TiSi4C5 (I-4) by mBJ (remark: doubtful) => hole mass (harmonic mean over directions) 1.358 m_e
K2ScInI4Br2 (P-1) by AM05 => hole mass (harmonic mean over directions) 0.890 m_e
SrTlGaP2 (C2/m) by HSE06 => hole mass (harmonic mean over directions) 0.093 m_e, energy of mixing from SrGa2P2 and SrTl2P2 in the R-3m structure -5.750 meV/atom
ordered Ga0.25Al0.75Sb0.25As0.75 (R3m) by HLE17 => hole mass (harmonic mean over directions) 0.206 m_e
B4P2AsSb (P-4m2) by r2SCAN => hole mass (harmonic mean over directions) 0.240 m_e, shear modulus (Hill average) 134.7 GPa, Young's modulus (Hill average) 307.6 GPa, elastic constant C11 339.4 GPa, elastic constant C12 19.65 GPa
Mg5OTe4 (I-4m2) by PBEsol (remark: doubtful) => hole mass (harmonic mean over directions) 0.561 m_e
ordered Ba0.5Sr0.5La2CdO5 (I422) by TASK (remark: doubtful) => hole mass (harmonic mean over directions) 1.285 m_e
Ca2MgTe3 (P-3m1) by r2SCAN => hole mass (harmonic mean over directions) 0.374 m_e
YSc2GaN4 (Pmmm) by mBJ => hole mass (harmonic mean over directions) 0.474 m_e
Ba3GaO4F (I4/mcm) by PBEsol (remark: doubtful) => hole mass (harmonic mean over directions) 2.712 m_e
Cs3KAu2As2 (Pm) by optB88-vdW => hole mass (harmonic mean over directions) 1.580 m_e
SrInClBr2 (P21/m) by PBEsol (remark: doubtful: two programs disagree under PBEsol) => hole mass (harmonic mean over directions) 4.343 m_e
Pt4AsP6N (P1) by LAK (remark: doubtful) => hole mass (harmonic mean over directions) 0.261 m_e
In3AlGa3SbAs6 (Cm) by HSE06 => hole mass (harmonic mean over directions) 0.122 m_e, energy of mixing from In3Ga4SbAs6 and In3Al4SbAs6 in the Cm structure -0.631 meV/atom
NbGaF6 (R-3) by PBEsol (remark: doubtful) => hole mass (harmonic mean over directions) 0.945 m_e
ordered Ga0.2Al0.8As0.8Sb0.2 (Imm2) by LDA => hole mass (harmonic mean over directions) 0.188 m_e